DFT results

With vdW-DF2, we obtain for Mg3Hg2ZnTe6 in P3m1, trigonal a formation energy of -0.57 eV/atom.